## CaIn2P2 (P63/mmc), at 300 K
DFT (r2SCAN) results
median free path (heat carriers): 76 nm
median speed (heat carriers): 2.6 km/s
median lifetime (heat carriers): 27 ps

## lead zirconate (#55)
DFT (r2SCAN) results
thermal pressure at 300 K (a): 1.4 MPa/K
thermal pressure at 300 K (b): 1.8 MPa/K
thermal pressure at 300 K (c): 4.0 MPa/K

## nickel pyrovanadate (#14), at 600 kelvin
r2SCAN+U results
lattice thermal conductivity: 4.2 W/(m K)
isotopically pure lattice thermal conductivity: 4.2 W/(m K)
lattice thermal conductivity in 100 nm grains: 3.1 W/(m K)
lattice thermal diffusivity: 1.3 mm²/s
isochoric heat capacity: 3.31 MJ/(m³ K)
heat capacity weighted anharmonic linewidth percent of frequency: 3.3

## Sn₂B₂O₅ (#1)
DFT (r2SCAN) results
strongest Raman line: 201 cm-1
strongest Raman line percent of area: 8
strongest Raman line efficiency: 110 ×10⁻⁹ per cm per sr
total Raman efficiency: 1400 ×10⁻⁹ per cm per sr
mean electronic permittivity: 4.29

## Sr₃Co₂O₄Cl₂ (#139)
r2SCAN+U and HSE06 results
highest polar longitudinal frequency: 593 cm-1

## tricalcium tungstate (#148), at 600 kelvin
DFT (r2SCAN) results
frequency below which heat is carried (50%): 59 cm-1
frequency below which heat is carried (90%): 171 cm-1

## NdOBr (P4/nmm), electrons
r2SCAN + spin-orbit coupling results
Seebeck coefficient at 900 K (doping 1e+18 per cm³): -812 μV/K
Seebeck coefficient at 900 K (doping 1e+19 per cm³): -613 μV/K
Seebeck coefficient at 900 K (doping 1e+20 per cm³): -415 μV/K
Seebeck coefficient at 900 K (doping 1e+21 per cm³): -222 μV/K

## Zr2Pd2GaSb (I-42d)
DFT (r2SCAN) results
electronic permittivity: 18.9
ionic permittivity: 4.01
refractive index: 4.35
birefringence: 0.007
reflectance below the gap: 0.392
electronic polarisability: 25.1 Å³ per formula unit

## MgGaAlSe₄ (#82), conduction-band electrons
r2SCAN + spin-orbit coupling results
highest power factor over relaxation time (with a coefficient of at least 100 microvolt per K, 300 K): 3.0 ×10¹⁰ W/(m K² s)

## HoTe3 (Cmcm)
DFT (r2SCAN) results
plasma energy: 5.9 eV
root mean square Fermi speed: 1.47 ×10⁶ m/s
states of both spins at Fermi level: 0.19 per eV per atom
electron phonon coupling lambda: 0.61
transport electron phonon coupling: 0.95
phonon energy below which half of the transport coupling lies: 9.8 meV

## Rb₂FeI₄ (#4)
r2SCAN+U+rVV10 results
remark: without LO-TO splitting
highest zone-center phonon: 208 cm⁻¹

## YBiOS2 (P4/nmm), at 600 K
r2SCAN+rVV10 results
lattice thermal conductivity: 2.4 W/(m K)
isotopically pure lattice thermal conductivity: 2.4 W/(m K)
lattice thermal conductivity in 100 nm grains: 2.2 W/(m K)
lattice thermal diffusivity: 1.3 mm²/s
isochoric heat capacity: 1.89 MJ/(m³ K)
heat capacity weighted anharmonic linewidth percent of frequency: 6.3

## MgIn₃ (#221)
DFT (r2SCAN) results
highest phonon energy: 21 meV

## Ag6SiO4(SO4) (I41/amd), electrons
r2SCAN + spin-orbit coupling results
remark: The undoped crystal's own electrons and holes change the coefficient by 10 μV/K or more up to 10¹⁹ per cm³ at 300 K, up to 10²⁰ at 600 K and up to 10²⁰ at 900 K, and the second set's often at heavier doping and lower temperature too. Those values hang on the gap, and on giving electrons and holes the same relaxation time. r2SCAN usually makes a gap too narrow. HSE06 gives these bands a gap of 0.90 eV
Seebeck coefficient at 900 K (doping 1e+18 per cm³): -93 μV/K
Seebeck coefficient at 900 K (doping 1e+19 per cm³): -101 μV/K
Seebeck coefficient at 900 K (doping 1e+20 per cm³): -142 μV/K
Seebeck coefficient at 900 K (doping 1e+21 per cm³): -62 μV/K

## berlinite (AlPO4) (P3121)
DFT (r2SCAN) results
nearest neighbours (P–O): 1.53 Å
nearest neighbours (Al–O): 1.74 Å

## CsCN₅ (#14)
DFT (r2SCAN) results
remark: without LO-TO splitting
highest zone-center phonon: 1496 cm⁻¹

## Sr2Cu3O5 (Immm)
PBEsol+U results
remark: has imaginary modes; without LO-TO splitting
highest zone-center phonon: 561 cm⁻¹

## Ni₃Mo₂O₈(TeO₃) (#12), at 300 kelvin
r2SCAN+U results
cubic forces at classical thermal displacements percent of harmonic: 14
four phonon percent of heat carrying phonons scattering: 5
tunnelling percent of conductivity: 8

## magnesium carbonate (#150), at 600 kelvin
DFT (r2SCAN) results
cubic forces at classical thermal displacements percent of harmonic: 17
four phonon percent of heat carrying phonons scattering: 18
tunnelling percent of conductivity: 17

## LaPS (#62)
DFT (r2SCAN) results
mean phonon frequency (La): 121 cm-1
mean phonon frequency (P): 219 cm-1
mean phonon frequency (S): 229 cm-1

## Rb2Hf3OF12 (R-3m), at 600 K
DFT (r2SCAN) results
lattice thermal conductivity (a): 1.0 W/(m K)
lattice thermal conductivity (b): 1.0 W/(m K)
lattice thermal conductivity (c): 0.58 W/(m K)

## Sr₃Se₂S (#164)
r2SCAN+rVV10 and r2SCAN results
strongest infrared line: 183 cm-1
strongest infrared line's intensity: 544 km/mol
total infrared intensity: 1490 km/mol
highest polar longitudinal frequency: 265 cm-1

## Sr₅(PO₄)₃Br (#176)
DFT (r2SCAN) results
remark: without LO-TO splitting
highest zone-center phonon: 1095 cm⁻¹

## AgInGeS4 (I-4), holes
HSE06 + spin-orbit coupling results
Seebeck coefficient at 900 K (doping 1e+18 per cm³): 827 μV/K
Seebeck coefficient at 900 K (doping 1e+19 per cm³): 629 μV/K
Seebeck coefficient at 900 K (doping 1e+20 per cm³): 430 μV/K
Seebeck coefficient at 900 K (doping 1e+21 per cm³): 232 μV/K